| Compound | Space group | Case | Theory | Result |
|---|---|---|---|---|
| Nb5Ge3 | #140 | under biaxial strain of +0.5% in the (100) plane | PET-MAD-S 1.6 (machine-learned potential) | E(ε) − E(0) 0.914 meV per atom; mean in-plane normal stress in the tension-positive convention 1.750 GPa |
| monoclinic copper germanium sulfide | - | shear strain of +3.38% between the [001] and [010] directions | SevenNet-0 (machine-learned potential) | E(ε) − E(0) 1.496 meV per atom; τ 0.756 GPa |
| Nb6MnMg | #200 | uniaxial strain ε = -2.4% along [111] | PBEsol | E(ε) − E(0) 2.976 meV per atom; uniaxial stress (+ tensile, − compressive) -2.325 GPa |
| Mg2HgZnS4 | #8 | under biaxial strain of +1.5% in the (010) plane | PBEsol+D3(BJ) | E(ε) − E(0) 2.848 meV per atom; mean in-plane normal stress in the tension-positive convention 1.413 GPa |
| La2AlLuO6 | Pm | +1% uniaxial strain along [001] | PBEsol | E(ε) − E(0) -0.011 meV per atom; uniaxial stress (+ tensile, − compressive) 0.087 GPa |
| Au8Ag | I4/mmm | +1% uniaxial strain along [110] | EAM (force field) | E(ε) − E(0) 0.452 meV per atom; uniaxial stress (+ tensile, − compressive) 0.934 GPa |
| ZnGaAsS | #160 | (0001) in-plane biaxial strain of +1.6%, no out-of-plane cell relaxation | PET-MAD-S 1.6 (machine-learned potential) | E(ε) − E(0) 5.354 meV per atom; mean in-plane normal stress in the tension-positive convention 2.434 GPa |
| Ti4Co2AgIn4 | #10 | under biaxial strain of +2.4% in the (001) plane | r2SCAN | E(ε) − E(0) 10.20 meV per atom; mean in-plane normal stress in the tension-positive convention 3.795 GPa |